First-principles data

WC predicts that neutral interstitial H (Hᵢ) in W₂MoSi₆ (Fmmm, no. 69) (27-atom supercell, elemental reference states) (remark: doubtful: it includes the strain energy of another functional's geometry) has an E_f of 1.2 eV.

GFN1-xTB (tight binding) predicts that SiGe (Pm) has a computed energy of the lowest unoccupied state relative to the highest occupied state of 0.168 eV.

PBEsol gives ZrTiSi₄ (F222, no. 22) a cell volume per atom of 15 A^3/atom.

PBE gives a two-dimensional crystal of MoSTe (remark: doubtful) an electron affinity (EA) of 3.4 eV.

PBE gives ZnHgSTe (R3m, no. 160) an a-axis lattice constant of 4.317 angstrom, a unit cell dimension c of 20.92 angstrom, a volumetric mass density of 6.279 g/cm³, a nearest-neighbor distance averaged over all atoms of 2.493 angstrom and a closest atom–atom distance of 2.335 angstrom.

r2SCAN predicts that thortveitite-type magnesium pyroarsenate has a computed widest band gap in the vicinity of the Fermi level of 3.778 eV and a computed energy of the lowest unoccupied state relative to the highest occupied state of 3.778 eV.

LDA predicts that a two-dimensional crystal of Sb₂Se₂Te (R3m, no. 160) (3 monolayers) (remark: doubtful) has a VBM depth below vacuum of 4.4 eV.

LDA predicts that Ga replacing Zn (GaZn) in cubic perovskite potassium trifluorozincate (25% Ga doping) has a computed widest band gap in the vicinity of the Fermi level of 2.402 eV and a computed energy of the lowest unoccupied state relative to the highest occupied state of 0.000 eV.

LDA gives a neutral S vacancy (VS) in Hf₂CS (R-3m, no. 166) (supercell size: 28 atoms) a near-Fermi-level density of states (DOS, window half-width ≈ 0.4 eV) of 0.320 states/eV per atom.

PBE predicts that a (110) slab of Heusler LiAg₂In (d_slab = 4.7 Å) has a nearest-neighbor distance averaged over all atoms of 2.831 angstrom, a film thickness measured between the outermost atomic centers of 2.831 angstrom and a closest atom–atom distance of 2.820 angstrom.

r2SCAN+D3(BJ) gives a (100) slab of KLaHf₂O₆ (I-42m, no. 121) (d_slab = 11.4 Å) a surface energy per unit area of 1.5 J/m2.

LDA predicts that Mo substituting for Hf in HfZrC (Pmn21) (1 in 8) has a substitution energy E_sub of 0.6 eV.

LDA predicts that the (001) surface of rutile GeO2 (P42/mnm) (4.3 Å film) has an electron affinity (EA) of 6.5 eV.

PBE gives a (110) slab of TaMo₂ (Fmmm, no. 69) (d_slab = 3.9 Å) a nearest-neighbor distance averaged over all atoms of 2.503 angstrom, a film thickness measured between the outermost atomic centers of 2.433 angstrom and a closest atom–atom distance of 2.308 angstrom.

LDA predicts that WGe2 (I4/mmm) has a near-Fermi-level density of states (DOS, window half-width ≈ 0.2 eV) of 0.316 states/eV per atom and a mean carrier speed at the Fermi energy of 4.619 10⁵ m/s.

r2SCAN predicts that AlNbO4 (Pbcn) has a hole effective mass mh* harmonically averaged over directions of 1.482 m_0.

PBEsol+D3 predicts that Cd₂ZnTe₃ (Pm, no. 6) has a hole effective mass mh* harmonically averaged over directions of 0.193 m_0.

PBE0@PBE gives a (11-20) slab of hexagonal diamond silicon (P6₃/mmc, no. 194) (d_slab = 15.3 Å, hydrogen termination) a computed minimum direct band gap of 2.416 eV. Experimentally, bulk Si (phase not stated) has a smallest direct gap of 3.4 eV (4.2 K, at Γ point).

PBE predicts that a (001) slab of Ta₂VC₃ (Immm, no. 71) (d_slab = 14.0 Å) has a nearest-neighbor distance averaged over all atoms of 2.135 angstrom, a film thickness measured between the outermost atomic centers of 12.35 angstrom and a closest atom–atom distance of 2.067 angstrom.

PBE gives KCrS2 (R-3m) an E_f of -1.1 eV atom⁻¹.

PBEsol gives a (11-20) slab of Al₂CS (R3m, no. 160) (d_slab = 8.6 Å) a VBM depth below vacuum of 4.6 eV.

HSE06 predicts that a (11-20) slab of KCaCO₃F (P-6m2, no. 187) (d_slab = 7.7 Å) has a computed electronic band gap of 5.4 eV.

PBEsol predicts that a (010) slab of Mg₄ZnO₅ (Immm, no. 71) (d_slab = 4.2 Å) has a VBM depth below vacuum of 5.1 eV.

r2SCAN+D3(BJ) predicts that Mo₄S₅SeTe₂ (Cm, no. 8) has an a-axis lattice constant of 16.05 angstrom, a b lattice parameter of 3.276 angstrom, a unit cell dimension c of 11.30 angstrom, a volumetric mass density of 6.005 g/cm³, a nearest-neighbor distance averaged over all atoms of 2.461 angstrom and a conventional unit cell angle β of 125.2 deg.